Relaxed structures from a DFT study of the aqueous cleavage of the Si-C bond of Si(OH)3-CF3 (a cluster model of a low-k film, as made or after a plasma) by acid hydrolysis with H3O⁺; 3 further explicit waters

They can include metastable forms and fragments. Learned potentials proposed many of the starting structures.

The reactants' complex (1 C, 3 F, 12 H, 7 O and 1 Si atoms, charge +1, singlet), relaxed in B3LYP-D4 in a continuum of water:
24
pbc="F F F"
O -0.08 -1.381 -1.249
Si 0.245 -1.462 0.327
O -1.154 -1.179 1.141
O 1.499 -0.602 0.867
C 0.757 -3.294 0.645
F -0.145 -4.182 0.151
F 1.951 -3.612 0.079
F 0.88 -3.576 1.971
O -2.597 0.983 0.11
O 0.39 0.891 -2.631
O 1.203 2.061 1.257
O -0.582 2.311 -0.65
H 0.115 -0.574 -1.791
H -1.153 -1.169 2.112
H 1.429 0.371 1.048
H -2.224 0.188 0.553
H -3.123 1.441 0.785
H -1.426 1.789 -0.328
H 1.323 1.06 -2.843
H -0.089 0.969 -3.473
H 0.87 2.296 2.14
H 2.007 2.592 1.133
H 0.105 2.268 0.09
H -0.201 1.814 -1.443

The products' complex (1 C, 3 F, 12 H, 7 O and 1 Si atoms, charge +1, singlet), relaxed in B3LYP-D4 in a continuum of water:
24
pbc="F F F"
O 3.248 -1.075 1.108
Si 1.888 -0.53 0.401
O 1.288 0.545 1.459
O 2.137 0.144 -1.088
C -2.174 -0.514 1.541
F -3.365 -0.976 1.117
F -1.535 -1.53 2.151
F -2.406 0.435 2.466
O 0.83 -1.725 0.008
O -1.292 -1.114 -1.742
O -0.538 2.318 0.286
O -0.198 1.136 -2.012
H 3.727 -1.817 0.707
H 0.609 1.182 1.138
H 2.878 0.759 -1.199
H 0.748 0.85 -1.853
H 0.49 -2.293 0.717
H -1.585 -0.119 0.705
H -1.303 -1.654 -2.548
H -0.598 -1.506 -1.163
H -1.44 2.339 0.648
H -0.232 3.241 0.306
H -0.439 1.666 -1.179
H -0.737 0.236 -1.973

An intermediate (1 C, 3 F, 12 H, 7 O and 1 Si atoms, charge +1, singlet), relaxed in B3LYP-D4 in a continuum of water:
24
pbc="F F F"
O 0.25 -2.824 1.231
Si -0.526 -1.718 0.153
O 0.926 -1.353 -0.698
O -1.587 -2.903 -0.369
C -1.475 -0.486 -1.119
F -1.422 -0.901 -2.426
F -1.008 0.807 -1.156
F -2.814 -0.353 -0.851
O -0.939 -0.611 1.406
O 1.993 0.754 -1.456
O -0.684 1.843 1.662
O 1.248 2.699 0.122
H 0.983 -2.471 1.756
H 1.726 0.968 -2.369
H -1.456 -3.765 0.052
H 1.678 -1.915 -0.45
H 0.943 3.46 -0.404
H -0.77 -0.95 2.3
H 1.709 1.526 -0.86
H 1.488 -0.134 -1.15
H -0.813 0.797 1.501
H -1.507 2.304 1.415
H 0.06 2.193 1.064
H 1.996 3.033 0.647

An intermediate (1 C, 3 F, 12 H, 7 O and 1 Si atoms, charge +1, singlet), relaxed in B3LYP-D4 in a continuum of water:
24
pbc="F F F"
O 0.458 0.181 -1.461
Si 0.318 -1.215 -0.535
O -0.613 -1.079 0.833
O 1.276 -2.513 -0.856
C -1.185 -1.989 -1.549
F -1.612 -3.192 -1.064
F -2.301 -1.194 -1.563
F -0.898 -2.217 -2.87
O 1.451 1.898 1.771
O -0.3 2.335 -0.125
O -2.3 1.186 0.912
O 1.815 -0.467 0.546
H 0.042 0.189 -2.337
H -0.183 -0.948 1.692
H 2.148 -2.599 -0.442
H 0.368 2.322 0.632
H 2.247 2.453 1.837
H 1.086 1.852 2.671
H -1.187 1.961 0.281
H 0.017 1.602 -0.743
H -1.91 0.283 0.907
H -3.088 1.135 0.347
H 1.682 0.399 1.028
H 2.668 -0.383 0.086
